Calculations on an O atom (bonded to Mo) of intact adsorbed MoO2Cl2 on hydroxylated hexagonal La2O3(0001) surface at a coverage of 10.0 OH nm⁻² (surface coverage 0.83 nm⁻²) with PBEsol ΔSCF on r²SCAN+rVV10 geometries (remark: not checked against measurements; one of several forms of this termination; the surface is metastable, as it has a lower form; partly dissociated, with a bond stretched by over 18%; a bond of the surface opens; a little less sure, as it converged slowly) yield an O 1s binding energy shift relative to O bonded to Mo in gas-phase MoO2Cl2 of -4.12 eV.
With r²SCAN ΔSCF, we obtain for a defect pair of a missing O atom and Li substituting for Be (v_{O}–Li_{Be}) in wurtzite BeO (charge -1, atom: O with 3 Be at 1.58 Å and 1 Li at 1.83 Å, 1.8 Å from the defect) (remark: such values missed their lab check) an O 1s XPS chemical shift relative to the defect-free host of -1.52 eV, an initial-state contribution to the O 1s core-level shift relative to the perfect crystal of -1.58 eV and a screening contribution to the O 1s binding-energy shift with respect to the pristine crystal of 0.06 eV.
Calculations on an O atom (bonded to Mo) of intact adsorbed MoO2Cl2 on clean, symmetrically dimerized (2×1) diamond(100) surface (surface coverage 0.99 nm⁻²) with HSE06 ΔSCF on r²SCAN+rVV10 geometries (remark: not checked against measurements; partly dissociated, with a bond stretched by over 18%; less sure, as electrons probably drifted into a level that the hole pulls down) yield an O 1s binding energy shift relative to O bonded to Mo in gas-phase MoO2Cl2 of -1.83 eV.
With HSE06 ΔSCF, we obtain for an O atom (bonded to 1 Al at 1.78 Å, 1 Ga at 1.87 Å and 1 In at 2.35 Å; bonded to the added Al; 3.9 Å into the amorphous InGa3Zn2O8 from the interface) at Al on Ga's site (charge 0; 2.1 Å into the amorphous InGa3Zn2O8 from the interface) in a stack of amorphous Al2O3 film on amorphous InGa3Zn2O8 (remark: atoms' shifts narrowly missed their lab check; one small model of the interface) a ΔE_B(O 1s) relative to the same atom in the defect-free system of -0.08 eV.
With HSE06 ΔSCF on r²SCAN geometries, we obtain for an O atom (of a hydroxyl; neighbours Zn at 2.01 Å (which has 4 O), Zn at 2.06 Å (3 O), Zn at 2.08 Å (5 O); H at 1.025 Å; 1.03 Å from the defect) at interstitial H (charge -1; as a hydroxyl; nearest metals Zn at 2.3 Å, Zn at 2.5 Å, Zn at 2.5 Å, Zn at 2.6 Å and Zn at 2.9 Å) in amorphous In-Ga-Zn oxide (In:Ga:Zn = 1:1:4) (remark: a learned potential made the glass; metals trap two of the electrons, and in HSE06 such forms are almost never as stable as charge +1; includes a lasting rearrangement of the glass; without the cell's charged background, about 0.2 eV higher per unit of positive charge) an O 1s core-level binding energy shift relative to the O average in the defect-free film of 0.96 eV.
With r²SCAN ΔSCF, we obtain for an O atom (bonded to 1 Ti at 1.92 Å and 2 Zr at 2.02 to 2.27 Å; 2.8 Å from the defect's centre; 2.1 Å into the monoclinic ZrO2(010) from the electrode's outer plane) at C on N's site (in the electrode's outer plane) in a stack of monoclinic ZrO2(010) between TiN(001) electrodes with 5.5 more O per nm² (remark: atoms' shifts narrowly missed their lab check; one small model of the interface; the shift's zero is unsure by a few tenths of an eV) an oxygen 1s core-electron binding energy relative to its average between 3 and 5.5 Å from the metal in defect-free monoclinic ZrO2(010) of -0.60 eV.
With HSE06 ΔSCF on r²SCAN geometries, we obtain for an O atom (neighbours Ga at 1.90 Å (which has 4 O), In at 2.10 Å (5 O), In at 2.21 Å (5 O)) in indium gallium oxide (amorphous, 2 In per 1 Ga) (defect-free quenched configuration #3) (remark: not checked against measurements; a learned potential made the glass) an O 1s core-level binding energy shift relative to the O average in the defect-free film of -0.14 eV.
With r²SCAN ΔSCF, we obtain for an O atom (bonded to 2 Hf at 2.11 to 2.26 Å and 2 Zr at 2.20 to 2.32 Å; 2.7 Å from the defect's centre; 3.8 Å into the orthorhombic Hf0.5Zr0.5O2 from the electrode's outer plane that the polarization points towards) at an O vacancy (4.1 Å into the orthorhombic Hf0.5Zr0.5O2 from the electrode's outer plane that the polarization points towards) in a stack of orthorhombic Hf0.5Zr0.5O2 sandwiched between W(001) electrodes (remark: atoms' shifts narrowly missed their lab check; one small model of the interface; the shift's zero is unsure by a few tenths of an eV) an O 1s XPS shift relative to the mean line of pristine orthorhombic-phase Hf0.5Zr0.5O2, 3 to 5.5 Å from the metal of 0.08 eV.